DFT results

DFT-r2SCAN run on tetragonal GaIr₂TiLa in I4̄m2 finished: elastic constant (C11) = 161 GPa, elastic constant (C12) = 129 GPa, elastic constant (C13) = 129 GPa, elastic constant (C33) = 201 GPa, elastic constant (C44) = 12.4 GPa, elastic constant (C66) = 36.6 GPa
DFT-r2SCAN run on rhombohedral Sc₃O₇P in R3m finished: elastic constant (C11) = 144 GPa, elastic constant (C12) = 97.6 GPa, elastic constant (C13) = 121 GPa, elastic constant (C33) = 229 GPa, elastic constant (C44) = 61.2 GPa, elastic constant (C14) = -4.8 GPa
DFT-r2SCAN run on Y3SnB in Pm-3m finished: elastic constant (C11) = 158 GPa, elastic constant (C12) = 24.4 GPa, elastic constant (C44) = 50.0 GPa
r²SCAN+rVV10 run on monoclinic P₂Te in C2/m finished: elastic constant (C11) = 48.3 GPa, elastic constant (C12) = 6.9 GPa, elastic constant (C13) = 11.7 GPa, elastic constant (C22) = 172 GPa, elastic constant (C23) = 20.5 GPa, elastic constant (C33) = 33.9 GPa